First-principles data

LaThN2(10-14) surface [R-3m] by PBE => surface energy per unit area 0.84 J/m2
L10 PtZn(110) surface by PBE => surface energy per unit area 1.54 J/m2
Ta2Si [I4/mcm], (110) surface by r²SCAN+rVV10 => surface energy per unit area 3.36 J/m2
alpha-Po(210) surface by r²SCAN+rVV10 => surface energy per unit area 0.39 J/m2
ScAg2In(111) surface [Fm-3m] by PBE => surface energy per unit area 1.08 J/m2
Sr4CuGaSi2(001) surface [Amm2] by r²SCAN+rVV10 => surface energy per unit area 0.46 J/m2
ZnO2(100) surface [Pa-3] by r²SCAN+rVV10 => surface energy per unit area 1.01 J/m2
half-Heusler LuPtBi(110) surface by r²SCAN+rVV10 => surface energy per unit area 1.35 J/m2
BaTaN2(001) surface [P4/nmm] by PBE => surface energy per unit area 0.18 J/m2
Na2CoIrS4(01-18) surface [R-3m], without spin polarization by r²SCAN+rVV10 => surface energy per unit area 0.73 J/m2
Ti3As2S6(0001) surface [R-3m], same orientation, cut at a different position by r²SCAN+rVV10 => surface energy per unit area 0.19 J/m2
Lu2YON2 [Immm], (010) surface by PBE => surface energy per unit area 1.36 J/m2
Pt5Ga(21-30) surface [P63/mcm] by r2SCAN => surface energy per unit area 1.49 J/m2
Ba3(BO3)P(0001) surface [P63/mmc] by r²SCAN+rVV10 (remark: may be polar) => surface energy per unit area 0.94 J/m2
Zr3W2Ga3B [P63/mcm], (10-10) surface by r2SCAN => surface energy per unit area 1.97 J/m2
HfPtGe(110) surface [Pnma] by r2SCAN => surface energy per unit area 1.84 J/m2
AcGaGe [I-4m2], (101) surface by r2SCAN => surface energy per unit area 0.97 J/m2
CsFe2P2(001) surface [I4/mmm], without spin polarization by PBE => surface energy per unit area 0.26 J/m2
CoAuSn2(10-10) surface [P-3m1], without spin polarization by r²SCAN+rVV10 => surface energy per unit area 1.28 J/m2
BaZnO2(01-12) surface [P3121] by r²SCAN+rVV10 => surface energy per unit area 1.00 J/m2
La2Bi(110) surface [I4/mmm] by PBE => surface energy per unit area 0.73 J/m2
BaRh2B2(001) surface [I4/mmm] by PBE => surface energy per unit area 0.76 J/m2
LuPt [Pm-3m], (111) surface by PBE => surface energy per unit area 1.29 J/m2
Os2Be(001) surface [I4/mcm] by PBE => surface energy per unit area 3.12 J/m2
CsPt2(100) surface [Fd-3m] by PBE => surface energy per unit area 0.16 J/m2
K2Tl2OBr2(112) surface [I4/mmm] by rev-vdW-DF2 (remark: perhaps lowered by a distortion) => surface energy per unit area 0.18 J/m2
Er3Pt4 [R-3], (14-50) surface by r2SCAN => surface energy per unit area 1.29 J/m2
CdI2(001) surface [P42/nmc] by r²SCAN+rVV10 => surface energy per unit area 0.10 J/m2
Au3InBi(001) surface [Pm], same orientation, cut at a different position by r²SCAN+rVV10 => surface energy per unit area 0.52 J/m2
LiSrSF [P4/nmm], (101) surface by r2SCAN => surface energy per unit area 0.75 J/m2
orthorhombic antiperovskite Ba3SiO(120) surface by r²SCAN+rVV10 (remark: perhaps lowered by a distortion) => surface energy per unit area 0.67 J/m2
NaAcTe2(211) surface [Fm-3m] by r²SCAN+rVV10 => surface energy per unit area 0.51 J/m2